DFT results

CCSD(T)//PBE0-D3(BJ) run on gas-phase reaction [B(OH)3]2 → 2 B(OH)3 (remark: not checked against measurements; the dimer is a loose pair) finished: enthalpy change of dissociation at 298 K = 40.4 kJ/mol
ωB97M(2)//PBE0-D3(BJ) run on gas-phase reaction Ru3F15 → 3 RuF5 (remark: not checked against measurements; a ground state's spin is unsure) finished: ΔH_d at 298 K (dissociation) = 339.8 kJ/mol
ωB97M-V//PBE0-D3(BJ) run on gas-phase reaction [Ca(OH)2]2 → 2 Ca(OH)2 (remark: not checked against measurements) finished: enthalpy change of dissociation at 298 K = 254.3 kJ/mol, reaction free energy at 298 K and 1 bar = 208 kJ/mol, reaction free energy at 500 K and 1 bar = 178 kJ/mol, reaction free energy at 700 K and 1 bar = 148 kJ/mol
ωB97M(2)//PBE0-D3(BJ) run on the gas-phase reaction [BCl3]2 → 2 BCl3 (remark: not checked against measurements; the dimer is a loose pair) finished: enthalpy change of dissociation at 298 K = 7.3 kJ/mol
PBE0-D3(BJ) run on gas-phase reaction [MoCl4]2 → 2 MoCl4 (remark: not checked against measurements; a ground state's spin is unsure) finished: enthalpy change of dissociation at 298 K = 47.9 kJ/mol, reaction entropy at 298 K and 1 bar = 170 J/(mol K)
r2SCAN-D4//PBE0-D3(BJ) run on the gas-phase reaction [GaHMe2]2 → 2 GaHMe2 (remark: not checked against measurements) finished: enthalpy change of dissociation at 298 K = 107.9 kJ/mol
ωB97M(2)//PBE0-D3(BJ) run on the gas-phase reaction [NbF5]2 → 2 NbF5 (remark: not checked against measurements) finished: enthalpy change of dissociation at 298 K = 97.3 kJ/mol
ωB97M-V//PBE0-D3(BJ) run on the gas-phase reaction Mn2(CO)10 → 2 Mn(CO)5 (remark: not checked against measurements; unsure, as CCSD(T) disagrees; the dimer is a loose pair) finished: enthalpy change of dissociation at 298 K = 158.8 kJ/mol, reaction free energy at 298 K and 1 bar = 93 kJ/mol, reaction free energy at 500 K and 1 bar = 46 kJ/mol, reaction free energy at 700 K and 1 bar = 0.0 kJ/mol
CCSD(T)//PBE0-D3(BJ) run on gas-phase reaction [Sc(NH2)3]2 → 2 Sc(NH2)3 (remark: not checked against measurements) finished: enthalpy change of dissociation at 298 K = 275.3 kJ/mol
CCSD(T)//PBE0-D3(BJ) run on gas-phase reaction [HfMe4]2 → 2 HfMe4 (remark: not checked against measurements) finished: enthalpy change of dissociation at 298 K = 51.2 kJ/mol
CCSD(T)//PBE0-D3(BJ) run on gas-phase reaction [Al(NCO)3]2 → 2 Al(NCO)3 (remark: not checked against measurements) finished: enthalpy change of dissociation at 298 K = 197.6 kJ/mol
ωB97M(2)//PBE0-D3(BJ) run on gas-phase reaction [Lu(NEt2)3]2 → 2 Lu(NEt2)3 (remark: not checked against measurements) finished: enthalpy change of dissociation at 298 K = 248.7 kJ/mol
r2SCAN-D4//PBE0-D3(BJ) run on gas-phase reaction [Y(NMe2)3]2 → 2 Y(NMe2)3 (remark: not checked against measurements) finished: enthalpy change of dissociation at 298 K = 239.9 kJ/mol
ωB97M(2)//PBE0-D3(BJ) run on gas-phase reaction [Ge(OEt)2]2 → 2 Ge(OEt)2 (remark: not checked against measurements) finished: enthalpy change of dissociation at 298 K = 106.1 kJ/mol
r2SCAN-D4//PBE0-D3(BJ) run on gas-phase reaction [V(iPr)4]2 → 2 V(iPr)4 (remark: not checked against measurements; a ground state's spin is unsure; the dimer is a loose pair) finished: enthalpy change of dissociation at 298 K = 14.8 kJ/mol
PBE0-D3(BJ) run on gas-phase reaction [Zn(NH2)2]2 → 2 Zn(NH2)2 (remark: not checked against measurements) finished: enthalpy change of dissociation at 298 K = 137.9 kJ/mol, reaction entropy at 298 K and 1 bar = 178 J/(mol K)
PBE0-D3(BJ) run on the gas-phase reaction [Ca(OtBu)2]2 → 2 Ca(OtBu)2 (remark: not checked against measurements) finished: enthalpy change of dissociation at 298 K = 259.2 kJ/mol, reaction entropy at 298 K and 1 bar = 239 J/(mol K)
ωB97M-V//PBE0-D3(BJ) run on gas-phase reaction Mo2Cl10 → 2 MoCl5 (remark: not checked against measurements; a ground state's spin is unsure) finished: ΔH_d at 298 K (dissociation) = 53.0 kJ/mol
ωB97M(2)//PBE0-D3(BJ) run on gas-phase reaction [AlCl2(SMe)]2 → 2 AlCl2(SMe) (remark: not checked against measurements) finished: enthalpy change of dissociation at 298 K = 202.6 kJ/mol
ωB97M(2)//PBE0-D3(BJ) run on the gas-phase reaction [Ge(NMe2)2]2 → 2 Ge(NMe2)2 (remark: not checked against measurements) finished: enthalpy change of dissociation at 298 K = 86.6 kJ/mol
PBE0-D3(BJ) run on the gas-phase reaction [Rh(CO)4]2 → 2 Rh(CO)4 (remark: not checked against measurements; the dimer is a loose pair) finished: enthalpy change of dissociation at 298 K = 156.6 kJ/mol, reaction entropy at 298 K and 1 bar = 198 J/(mol K)
r2SCAN-D4//PBE0-D3(BJ) run on gas-phase reaction [AlEtCl2]2 → 2 AlEtCl2 finished: enthalpy change of dissociation at 298 K = 133.3 kJ/mol
PBE0-D3(BJ) run on gas-phase reaction [AlMe2(SH)]2 → 2 AlMe2(SH) (remark: not checked against measurements) finished: enthalpy change of dissociation at 298 K = 166.7 kJ/mol, reaction entropy at 298 K and 1 bar = 212 J/(mol K)
ωB97M(2)//PBE0-D3(BJ) run on gas-phase reaction [GaMe2(OtBu)]2 → 2 GaMe2(OtBu) (remark: not checked against measurements) finished: enthalpy change of dissociation at 298 K = 200.7 kJ/mol
ωB97M-V//PBE0-D3(BJ) run on gas-phase reaction [ScPh3]2 → 2 ScPh3 (remark: not checked against measurements) finished: enthalpy change of dissociation at 298 K = 289.5 kJ/mol, reaction free energy at 298 K and 1 bar = 224 kJ/mol, reaction free energy at 500 K and 1 bar = 178 kJ/mol, reaction free energy at 700 K and 1 bar = 133 kJ/mol
r2SCAN-D4//PBE0-D3(BJ) run on the gas-phase reaction W2Cl10 → 2 WCl5 (remark: not checked against measurements; spin-orbit coupling is treated only roughly; a ground state's spin is unsure) finished: ΔH_d at 298 K (dissociation) = 64.3 kJ/mol
PBE0-D3(BJ) run on gas-phase reaction [Al(NEtMe)3]2 → 2 Al(NEtMe)3 (remark: not checked against measurements) finished: enthalpy change of dissociation at 298 K = 208.8 kJ/mol, reaction entropy at 298 K and 1 bar = 257 J/(mol K)
PBE0-D3(BJ) run on gas-phase reaction [Sr(NH2)2]2 → 2 Sr(NH2)2 (remark: not checked against measurements) finished: enthalpy change of dissociation at 298 K = 277.7 kJ/mol, reaction entropy at 298 K and 1 bar = 175 J/(mol K)
r2SCAN-D4//PBE0-D3(BJ) run on gas-phase reaction [Lu(NMe2)3]2 → 2 Lu(NMe2)3 (remark: not checked against measurements) finished: enthalpy change of dissociation at 298 K = 276.0 kJ/mol
PBE0-D3(BJ) run on gas-phase reaction [InPh3]2 → 2 InPh3 (remark: not checked against measurements) finished: enthalpy change of dissociation at 298 K = 95.0 kJ/mol, reaction entropy at 298 K and 1 bar = 197 J/(mol K)
PBE0-D3(BJ) run on gas-phase reaction [InMe2(SH)]2 → 2 InMe2(SH) (remark: not checked against measurements) finished: enthalpy change of dissociation at 298 K = 141.2 kJ/mol, reaction entropy at 298 K and 1 bar = 208 J/(mol K)
r2SCAN-D4//PBE0-D3(BJ) run on the gas-phase reaction [GaEtCl2]2 → 2 GaEtCl2 finished: enthalpy change of dissociation at 298 K = 109.1 kJ/mol